Computed values

At the DFT (r2SCAN) level, P trapped at a vacancy of Si in vanadium disilicide (space group #180) (remark: not checked against measurements) shows a log10 of the vacancy concentration per host atom required to trap 50% of the P at 100 °C of -86.6, a log10 of the vacancy concentration per host atom required to trap 50% of the P at 400 °C of -48.4 and a log10 of the vacancy concentration per host atom required to trap 50% of the P at 800 °C of -30.7.

According to RPBE//r2SCAN+rVV10, the etch step *NH2 + *NH → *N + NH3(g) (NH3 forming from NH2 and a neighbouring NH; once the site has reacted with 3 HF) on pristine ZrN(100) surface (surface unit cell of 1.36 nm²) (remark: not checked against measurements; a better way to the gas may need less; a higher saddle may lie on the way; its electronic state is in doubt; the initial surface may have a lower form; the saddle covers only a later part of the step) has an overall barrier height with desorption, max(Ej − Ei) for state j after state i of 0.95 eV.

According to HSE06 ΔSCF on r2SCAN+rVV10 geometries, a surface N atom (bonded to 3 Al, and to C of the adsorbate; level with the adsorbate-free surface's top heavy atom) beside reacted W(CO)6 (split into C6O5W (on Al and N) and O (on Al)) on pristine AlN(101̄0) (at a coverage of 1.08/nm²) (remark: its lab check passed, but had no case like this; other products may be lower) has a N 1s binding energy (referenced to the vacuum level of the adsorbate-free surface, calibrated to one measured line) of 402.69 eV and a N 1s binding energy shift relative to the substrate peak of 1.57 eV.

At the r2SCAN ΔSCF on HSE06 geometries level, an O atom (bonded to 1 H at 0.98 Å and 2 Al at 1.84 to 1.90 Å; bonded to the added H; 1.7 Å into the amorphous Al2O3 from the interface) at W on In's site with added H (charge +3; spin moment 1 μB; at the interface) in a stack of amorphous Al2O3 on bixbyite In2O3(001) (remark: atoms' shifts narrowly missed their lab check; one small model of the interface; the mean of any spin-split line; includes a wider rearrangement of the stack; includes this model's interface dipole) shows a core-level O 1s binding-energy shift (relative to the mean line inside the bixbyite In2O3 without the defect) of 3.57 eV.

According to r2SCAN+rVV10 with HSE06 band edges, Gd_As in arsenic triselenide (space group #12) (Wyckoff letter i, multiplicity 4, first shell of 6 Se, mean neighbour distance 2.68 Å, atoms exchanged with the pure elements) (remark: the guest's 4f shell is frozen; not checked against measurements) has a defect formation enthalpy with the Fermi energy at midgap of -4.65 eV and a favored charge state for the Fermi level at the gap center of 0.00 e.

At the hybrid DFT (HSE06) level, Hf_Al in luzonite-type Ga₀.₇₅Al₀.₂₅As (atomically ordered alloy) (remark: spin-orbit coupling matters here, and is left out; less sure for a partly filled d or f shell; this method missed its lab check) shows a (+1/0) defect level above the top of the valence band of 1.40 eV and a (+1/0) defect level below the bottom of the conduction band of 0.27 eV.

According to one-shot HSE06 on r2SCAN+rVV10 orbitals and geometries, a free-standing (010) film of 6 cation layers cut from polar orthorhombic (Pca21) ZrO2 (polar axis c, 2×1 cell, bare, doped with 1 Si for Zr per 54 Å² cell, dopants in the second cation layer) (remark: not checked against measurements; the k-mesh can miss a band edge) has an ionization potential (IP) at the face nearest the dopants of 8.46 eV, an ionization potential on the side away from the dopants of 8.77 eV, an electron affinity of the surface near the dopants of 3.27 eV, an electron affinity (E_vac − EC), far face of 3.58 eV and a calculated bandgap energy (counting any surface states) of 5.19 eV.

According to r2SCAN with HSE06 band edges, interstitial F in Aurivillius-phase SrBi2Ta2O9 (space group Cmc21) (in the growth that favours it most, with chemical potentials relative to the elements of -3.27 eV for F) (remark: a lower state may be missing; the guest may have taken a host atom's site; not checked against measurements) has a defect formation energy of the +4 charge state for EF at the valence band edge of -2.31 eV, a defect formation energy of the +3 charge state for EF at the valence band edge of -1.34 eV and a defect formation energy of the +1 charge state for EF at the valence band edge of 0.63 eV.

According to PBEsol on r2SCAN geometries, Sb hopping between interstitial positions in hafnium carbide (space group #225) (remark: not checked against measurements) has a 3D migration barrier of 4.46 eV, a formation energy of the highest transition state for Sb migration, referenced to bulk Sb of 14.14 eV, an energy of the true interstitial relative to the lowest-energy configuration, in which it occupies a host site of 3.01 eV and a diffusion barrier between interstitial sites, excluding paths that rest on a host atom's site of 1.45 eV.

According to LAK ΔSCF on r2SCAN geometries, a Ga atom (with a share of the trapped electrons; neighbours O at 1.87, 1.91 and 2.01 Å; nearest metal Ga at 2.43 Å; 1.79 Å from the defect) at an O vacancy (charge 0; the missing O was bonded to 2 Ga and 2 Zn; nearest metals Ga at 1.6 Å, Ga at 1.8 Å, Zn at 2.5 Å, Zn at 2.6 Å and Zn at 2.8 Å) in amorphous oxide of Ga and Zn in the atomic ratio 2:1 (remark: not checked against measurements; a learned potential made the glass) has a XPS chemical shift ΔEb of the Ga 2p level relative to its mean in the defect-free film of -0.16 eV.

At the DFT (PBEsol) level, randomly placed Ta atoms on W sites in tungsten carbide (space group #187) (11.8 defects per 100 lattice sites, i.e. 24% of the W sublattice) shows a volumetric mass density of 15.4 g/cm^3 and a relative volume difference from the pristine crystal with the same number of sites (uncertain by 0.5 percentage points or more) of 2.2 %.

At the PBEsol on HSE06 geometries level, Ru on Zr's site in monoclinic ZrO2 (space group P21/c) (charge 0, spin 1, about C1 symmetry, nucleus: Zr with 7 O at 2.05 to 2.26 Å, 3.17 Å from the atom with the most spin) shows a spin density integrated over the atom's Voronoi cell of 0.005 electrons.

At the DFT (PBEsol) level, (Ca, Ti) co-doped layered hexagonal AlN with 16.7% Ca and 16.7% Ti on the cation sites, layers held flat (epitaxially strained to the (0001) plane of the wurtzite phase at -3% biaxial strain, single Al₃₂Ca₈Ti₈N₄₈ SQS) (remark: not checked against measurements) shows an a-axis lattice constant of 3.157 Å and a c-axis lattice parameter of 4.843 Å.

At the r2SCAN+rVV10 level, PH₃ adsorbed on hydroxylated α-Al₂O₃(11̄02), with 4.1 terminal OH and 4.1 bridging OH per nm² (coverage 0.82 × 10¹⁴ cm⁻², molecular state) shows a shortest bond from adsorbate P to surface Al of 2.52 Å and a maximum adsorption-induced P–H bond length change of -0.018 Å.

At the rev-vdW-DF2 level, an ordered monolayer of the carboxylic acid C13H26O2 (R-COOH → RCOO* + H*, R = dodecyl, H* on a surface anion) on bare RuO2(110) (3.4 molecules per nm², 2 per cell) (remark: this kind of calculation missed its lab check; r2SCAN+rVV10's magnetism here may be an artefact; such changes were mostly too negative; without spin, though the layer may be magnetic) shows a work function change upon coating of -0.87 eV.

According to DFT (PBEsol), the band of the O-H stretch of weakly hydrogen-bonded OH bonded to Si (one mode per cell) at the reacting site before the step O-MoCl4* + H2S → O-MoCl3(SH)* + HCl (earlier: MoCl5 binds at O-H and loses Cl as HCl) on α-cristobalite SiO₂(101) with a single-silanol density of 4.9 nm⁻² (1.6 nm² supercell) (remark: not checked against measurements) has an integrated IR absorption intensity per cell, polarised along the surface normal of 21 km/mol.